Computed values

Compound; Symmetry; System; Method; Incompressibility [GPa]
triclinic C₂₆H₁₀N₄Se₄; P1̄; -; SevenNet-0+D3(BJ) (machine-learned potential); 11
cubic AuRuSc₂; Fm3̄m; at the lattice parameters of Sc₂RuPd; vdW-DF-C09; 176
Fe5CoRh2; P4/mmm; -; MACE-MPA-0 (machine-learned potential); 204
cubic Zn₇W; Fm3̄m; -; r²SCAN; 124